## tetragonal MoInZn<sub>2</sub> (P4/mmm)
PET-OMat-S (machine-learned potential) results
volume: 17.7 Å³ per atom

## tetragonal ordered In<sub>0.2</sub>Al<sub>0.8</sub>P (I-4)
PBEsol+D3 results
volume: 21.0 Å³ per atom

## tetragonal WCo<sub>3</sub>Al<sub>2</sub> (P4/mmm), -1.5% (001) biaxial strain
r2SCAN+rVV10 results
volume: 11.5 Å³ per atom

## tetragonal ordered AlP<sub>0.75</sub>As<sub>0.25</sub> (I-42m)
GFN1-xTB (tight binding) results
volume: 21.4 Å³ per atom

## orthorhombic W<sub>3</sub>TiC<sub>4</sub> (Cmm2)
revTPSS results
volume: 10.3 Å³ per atom

## ZrTiGe2O8 (Immm), at 5 GPa
HSE06 results
volume: 10.2 Å³ per atom

## tetragonal Mg<sub>3</sub>Cu<sub>2</sub>In (P4/mmm), +0.75% (001) biaxial strain
PBEsol results
volume: 17.6 Å³ per atom

## LuBiO4 (P2/c)
r2SCAN results
volume: 12.6 Å³ per atom

## tetragonal Cd<sub>2</sub>NF (I4<sub>1</sub>/amd)
LDA results
volume: 14.0 Å³ per atom

## monoclinic Cu<sub>2</sub>CdSnSeTe<sub>3</sub> (Cm), uniaxially strained by -3% along [010]
MACE-MPA-0 (machine-learned potential) results
volume: 29.4 Å³ per atom

## cubic BaSrCaSeO<sub>6</sub> (F-43m)
LDA results
volume: 12.8 Å³ per atom

## rhombohedral Cd<sub>3</sub>ZnS<sub>2</sub>Se<sub>2</sub> (R3m)
r2SCAN+D3(BJ)-ATM results
volume: 25.2 Å³ per atom